Simulation summary

With r2SCAN+rVV10, we obtain for trigonal La4S2Br3 (P-3m1) a density of 5.51 g/cm³, an energy above competing phases of 18 meV/atom, a cohesive energy of 5.21 eV/atom and a states at Fermi level of 0.52 per eV per atom. With r2SCAN+rVV10, we obtain for InTe-I a density of 6.28 g/cm³, an energy above competing phases of 67 meV/atom and a cohesive energy of 2.95 eV/atom. Measurements on InTe (I4/mcm) find a density of 6.29 g/cm³ (298 K). Calculations on ZnAl2O4 spinel (Fd-3m) with r²SCAN yield a density of 4.62 g/cm³, an energy above competing phases of -66 meV/atom and a cohesive energy of 5.76 eV/atom. Experimentally, it has a density of 4.58 g/cm³ (293 K). With r²SCAN, we obtain for Zr3Ru (I-42m) a density of 7.57 g/cm³, an energy above competing phases of 57 meV/atom, a cohesive energy of 6.14 eV/atom and a states at Fermi level of 1.17 per eV per atom. With r²SCAN, we obtain for Mg2Ag5Al (P4/mmm) a density of 7.43 g/cm³, an energy above competing phases of 3 meV/atom, a cohesive energy of 2.81 eV/atom and a states at Fermi level of 0.26 per eV per atom. With optB86b-vdW, we obtain for 1T-TiSe2 (P-3m1) a density of 5.30 g/cm³, an energy above competing phases of -32 meV/atom and a states at Fermi level of 0.32 per eV per atom. Measurements on it find a density of 5.26 g/cm³ (hexagonal). Calculations on Hg4Te3S (P-4m2) with r²SCAN yield a density of 7.68 g/cm³, an energy above competing phases of 28 meV/atom, a cohesive energy of 1.63 eV/atom and a states at Fermi level of 0.01 per eV per atom. Calculations on monoclinic Gd4Mg3Rh2 (P2/m) with r²SCAN yield a density of 6.64 g/cm³, an energy above competing phases of 15 meV/atom, a cohesive energy of 4.00 eV/atom and a states at Fermi level of 0.59 per eV per atom. Calculations on Sr2Ge2Bi (Cmmm) with r²SCAN yield a density of 6.07 g/cm³, an energy above competing phases of 51 meV/atom, a cohesive energy of 3.43 eV/atom and a states at Fermi level of 0.40 per eV per atom. With r²SCAN, we obtain for C54 TiSi2 (Fddd) a density of 4.12 g/cm³, an energy above competing phases of 23 meV/atom, a cohesive energy of 5.20 eV/atom and a states at Fermi level of 0.35 per eV per atom. Experimentally, TiSi2 (Fddd) has a density of 4.1 g/cm³. With r²SCAN, we obtain for cubic antiperovskite Mg3SbN a density of 4.24 g/cm³, an energy above competing phases of -35 meV/atom and a cohesive energy of 3.25 eV/atom. Calculations on orthorhombic HfSnO4 (Cmmm) with r²SCAN yield a density of 8.09 g/cm³, an energy above competing phases of 26 meV/atom and a cohesive energy of 6.31 eV/atom.